Simulation summary

The Ra_Rb defect (5-fold site) in monoclinic RbSO2H (C2/m) (1 out of 8) was studied in PBEsol, where its theoretical ε(lowest unoccupied) − ε(highest occupied) equals 0.425 eV.
The neutral v_W defect (next to 2 Se and 4 Te) in orthorhombic MoWSeTe3 (Pmm2) (periodic cell with 24 atoms) was studied in HSE06, where its theoretical ε(lowest unoccupied) − ε(highest occupied) equals 0.000 eV.
The Ir_Zr defect in tetragonal ZrO2 (1 out of 16) was studied in vdW-DF-C09, where its theoretical ε(lowest unoccupied) − ε(highest occupied) equals 0.295 eV.
Within r2SCAN+D3(BJ), the neutral v_Se defect (next to 3 Hf) in trigonal TiHf3S4Se4 (P-3m1) (periodic cell with 36 atoms) is found to have a theoretical ε(lowest unoccupied) − ε(highest occupied) of 0.000 eV.
Within r2SCAN+rVV10, Al substituting for Ti in a sheet of HfTi2Te6 (1 in 8) is found to have a theoretical ε(lowest unoccupied) − ε(highest occupied) of 0.000 eV.
The Ir_Si defect in trigonal InSiTe3 (P-31m) (1 out of 6) was studied in HSE06+D3(BJ), where its theoretical ε(lowest unoccupied) − ε(highest occupied) equals 0.000 eV.
The Re_Ge defect in chalcopyrite CdGeAs2 (1 out of 8) was studied in LDA+SOC, where its theoretical ε(lowest unoccupied) − ε(highest occupied) equals 0.000 eV.
Within optPBE-vdW, orthorhombic Ag2GeSSe2 (Cmc21) is found to have a theoretical ε(lowest unoccupied) − ε(highest occupied) of 0.116 eV.
Within LDA, monoclinic ordered AlP0.8Sb0.2 (Cm) is found to have a theoretical ε(lowest unoccupied) − ε(highest occupied) of 0.000 eV.
The Te_In defect (site 1 of 2) in monoclinic VInO4 (C2/m) (25% Te substitution) was studied in PBEsol, where its theoretical ε(lowest unoccupied) − ε(highest occupied) equals 0.444 eV.
The neutral F_i defect in monoclinic Pt3SnSe8 (C2/m) (periodic cell with 24 atoms) was studied in vdW-DF-cx, where its theoretical ε(lowest unoccupied) − ε(highest occupied) equals 0.000 eV.
Within PBEsol, the neutral v_Ga defect (site 4 of 4) in rhombohedral ordered GaP0.875As0.125 (R3) (periodic cell with 32 atoms) is found to have a theoretical ε(lowest unoccupied) − ε(highest occupied) of 0.000 eV.
Lu substituting for W in ZnWO4 (P2/c) (1 in 4) was studied in HSE06 (remark: doubtful: the k-mesh, or the interpolation on it, may be too coarse), where its theoretical ε(lowest unoccupied) − ε(highest occupied) equals 0.272 eV.
A neutral P vacancy (site 2 of 3) in Ga8P5Sb3 (R3) (32-atom cell) was studied in r2SCAN+SOC, where its theoretical ε(lowest unoccupied) − ε(highest occupied) equals 0.000 eV.
The Te_Sb defect (site 3 of 3) in orthorhombic AlGa6AsSb6 (Imm2) (1 out of 12) was studied in PBEsol, where its theoretical ε(lowest unoccupied) − ε(highest occupied) equals 0.000 eV.
Within HSE06+D3(BJ), As substituting for S (site 4 of 4) in W3MoS4Se2Te2 (P3m1) (1 in 16) is found to have a theoretical ε(lowest unoccupied) − ε(highest occupied) of 0.000 eV.